Computed values

GaS, sheet, two layers, parallel, S over S by PET-OMAD-S+D3(BJ) (machine-learned potential) -> interlayer binding energy of the bilayer 0.299 J m-2
ordered CsI0.5Br0.5 (Pmmm), SL with (m, n) = (3, 3) by PET-OMat-S (machine-learned potential) -> bulk modulus B_0 11 GPa
ZrTiN (Pmn21) by DFT (PBE) -> mean atomic volume 14.3 Å^3/atom
TaWCN (P3m1), SL with (m, n) = (3, 3) by PET-OMat-S (machine-learned potential) -> E_form -0.06 eV per atom
Zn2SSe (P3m1) by DFT (r2SCAN) -> lattice parameter a 3.900 Å, c lattice constant 6.413 Å, mass density 4.752 g/cm3, ⟨d_NN⟩ 2.364 Å, average distance from S to its 4 nearest neighbors 2.358 Å
Zn2SnSiO6 (R3) by rigid-ion Morse (force field) -> mean atomic volume 9.9 Å^3/atom
CaCl2 (Fm-3m) by GW (G₀W₀@PBE) -> calculated band gap E_g 7.55 eV; vs experiment: CaCl2 (Pnnm): band gap = 10.5 eV (single crystal, XPS and quantum yield)
WSiC2 (P6_3mc) by DFT (PBE) -> N(E) within ~0.4 eV of E_F 0.452 states/eV per atom
Ag3Au3Sn2 (P-6m2) by DFT (PBEsol) (remark: doubtful: the average over energy may be far from the value at the Fermi level itself, and can even change the other way) -> N(E) within ~0.4 eV of E_F 0.282 states/eV per atom
Bi3N4, sheet by DFT (PBE) -> electron work function 6.27 eV
PdNiGeSi (Pm) by r2SCAN+rVV10 -> N(E) within ~0.4 eV of E_F 0.270 states/eV per atom
HfZrCr2C2N2 (P3m1), 2 + 2 superlattice by DFT (PBEsol) -> mean atomic volume 10.6 Å^3/atom
WSTe, atomically thin sheet, bilayer, parallel stacking, S over Te by PBE+D3(BJ) (remark: doubtful) -> E_vac − E_VBM 3.14 eV
ordered Ba1.5Sr0.5Bi (Immm) by MACE-MPA-0 (machine-learned potential) -> mean atomic volume 44.2 Å^3/atom
Sc2AlN3 (I4/mmm) by SCAN -> calculated band gap E_g 0.70 eV
tin(IV) sulfide, atomically thin sheet, two monolayers in the same orientation, sulfur above sulfur by PBE+D3(BJ) -> electron affinity 5.24 eV